First-principles data

With r2SCAN+rVV10, we obtain for α-quartz germanium oxide(0001) (slab thickness = 9.6 Å) an electron affinity of 4.83 eV.

Calculations on a neutral Zn-on-Ga antisite in MgZnGa4O8 in F-43m (28-atom cell) with DFT-LDA yield a net spin moment of the cell of 1 μB and a largest spin moment on one atom of 0.146 μB.

With GGA-PBEsol, we obtain for the (010) surface of HfSiO4 in Cmmm (13.1 Å film) an electron affinity of 5.71 eV.

Calculations on the (111) surface plane of vacancy-ordered double perovskite cesium hexachlorostannate(IV) (slab thickness = 11.9 Å) with GGA-PBEsol yield a mean distance to the nearest neighbour of 2.704 Å, a distance between the film's outermost nuclei of 8.802 Å and a shortest distance between two atoms of 2.442 Å.

With r²SCAN, we obtain for a sheet of WSeS (remark: doubtful: it includes the strain energy of another functional's geometry) an energy of mixing from WSe2 and WS2 as such sheets of -0.671 meV/atom.

Calculations on an arsenic atom occupying a sulfur lattice site (As_S) (next to 3 Be and 1 Zn) in BeZnS₂ in P3m1 (1-in-18 doping, with -3% equibiaxial strain parallel to (0001)) with PET-OMat-S (machine-learned potential) yield a substitution energy of 2.53 eV.

Calculations on a phosphorus atom occupying a carbon lattice site (P_C) in CSi₅ in C2/m (1 in every 6 substituted) with DFT-LDA yield a density of states within about 0.4 eV of the Fermi level of 0.101 states/eV per atom.

Calculations on a two-dimensional structure of MoSeTe in Cm (layer count 2) with DFT-LDA (remark: doubtful) yield a hole mass (harmonic mean over directions) of 0.790 m_e.

Calculations on the (110) surface of zinc-blende FeN in F-43m (10.3 Å film) with GGA-PBEsol (remark: doubtful) yield a density of states within about 0.2 eV of the Fermi level of 0.733 states/eV per atom.

Calculations on Bi substituting for Mo (site 1 of 2) in WMo3N4 in P-3m1 (8.33% Bi) with GGA-PBEsol yield a lattice constant a of 2.873 Å, a lattice constant c of 11.48 Å, a mean distance from the doped site to its 6 nearest neighbours of 2.386 Å and a change in volume per atom of 3.916 %.

With MACE-MPA-0 (machine-learned potential), we obtain for Lu4Al3GaO12 in R3 a volume of 11.3 Å³ per atom.

With GGA-PBE, we obtain for a neutral gallium monovacancy (V_Ga) in Ga₂Al₅ in R-3m (cell size N_atoms = 28) a density of states within about 0.4 eV of the Fermi level of 0.411 states/eV per atom.

With GGA-PBE, we obtain for MgCd2STe2 in Imm2 (under +2% of biaxial strain in the (100) plane ({100} on the underlying tetragonal axes)) a lattice constant a of 4.400 Å, a lattice constant b of 4.603 Å and a lattice constant c of 19.09 Å.

With r²SCAN, we obtain for Co₄HfZrSi₄ in C2/m a lattice constant a of 10.27 Å, a lattice constant b of 3.708 Å, a lattice constant c of 7.417 Å, a density of 7.788 g/cm³, a mean distance to the nearest neighbour of 2.348 Å and a β of the conventional cell of 111.2 °.

With DFT-LDA, we obtain for WTeS in C2/m a theoretical smallest direct gap of 1.077 eV.

As measured, SnSe2 (P-3m1) has a formation enthalpy of -121.34 kJ/mol. With TPSS, we obtain for 1T-SnSe2 in P-3m1 (remark: doubtful: it includes the strain energy of another functional's geometry) a formation energy of -0.41 eV per atom.